When interstitial H (charge -1; 2.6 Å into the Si from the interface; nearest its centre are H at 0.0 Å, Si at 1.7 Å and Si at 2.4 Å) in a stack of SiO2 layer on the (110) surface of silicon is calculated with PBEsol on HSE06 geometries (remark: atoms' shifts narrowly missed their lab check; one small model of the interface), the initial-state Si 2p binding-energy shift caused by the defect (one atom 2.8 Å from the defect's centre) is -0.34 eV, the initial-state Si 2p binding-energy shift caused by the defect (one atom 2.9 Å from the defect's centre) is -0.32 eV, the initial-state Si 2p binding-energy shift caused by the defect (one atom 3.0 Å from the defect's centre) is -0.33 eV, the initial-state O 1s binding-energy shift caused by the defect (one atom 3.4 Å from the defect's centre) is -0.93 eV, the initial-state O 1s binding-energy shift caused by the defect (one atom 3.9 Å from the defect's centre) is -0.41 eV and the initial-state O 1s binding-energy shift caused by the defect (one atom 4.0 Å from the defect's centre) is -0.40 eV.